First-principles data

[PET-OMAD-S (machine-learned potential)] MgCdSeS (space group I212121), 1 + 1 superlattice: formation enthalpy = -1.0 eV/atom